Calculated properties

inverse spinel Zn2SnO4 (Imma, No. 74) / r2SCAN+rVV10 / E_form -1.77 eV per atom
SrMgB2O5 (P21/c, No. 14) / DFT (r2SCAN) / E_form -2.95 eV per atom
wurtzite-stannite Cu2HgSiS4 / hybrid DFT (HSE06) / E_form -0.53 eV per atom
Pd4Ge (P-421c, No. 114) / DFT (r2SCAN) / E_form -0.30 eV per atom